First-principles data

Task: estimate the r2SCAN result for triclinic Y4Al4O11 [P1, #1].
Answer: interband spacing to the next-higher band at the electron band edge 0.63 eV, smallest principal effective mass of holes 0.66 m_e, maximum eigenvalue of the hole effective-mass tensor 48.1 m_e and magnitude of the exchange splitting of the valence band edge 0.00 eV